Q: What does DFT (PBEsol) give for SrCuTaS4 in P21/m?
A: The bulk modulus is 19 GPa.

Q: What does DFT (PBEsol) give for TaW2MoN4 in P-6m2?
A: The bulk modulus is 391 GPa.

Task: estimate the DFT (PBEsol) result for Mg3ZnPt6Si2 in R3m.
Answer: bulk modulus 170 GPa

Q: What does DFT (PBEsol) give for Ru2Co4NiPtAl8 in I4/mmm?
A: The bulk modulus is 197 GPa.